Simulation summary

crystal & symmetry & case & theory & remark & result \\
\hline
(001) ScZrZn$_3$ surface & #63 & 8.5 Å film & SG4 & - & density of states within about 0.2 eV of the Fermi energy 1.362 states/eV per atom \\
(100) Sc$_3$PdGe$_3$ surface & #12 & 9.5 Å film & r²SCAN & - & surface energy per unit area 1.5 J m⁻² \\
RbNaPtF$_6$ & #149 & neutral Rb self-interstitial, 27-atom cell, from the pure elements & r²SCAN & doubtful & defect formation energy -1.8 eV \\
enargite-type Cu$_3$PS$_4$ & - & Sb incorporated on the P sublattice, 1 in 8 & r²SCAN & - & lattice parameter a 7.259 angstrom; b-axis length 6.327 angstrom; length of lattice vector c 6.065 angstrom; mean dopant-site bond length (CN = 4) 2.383 angstrom; change in average atomic volume 1.567 % \\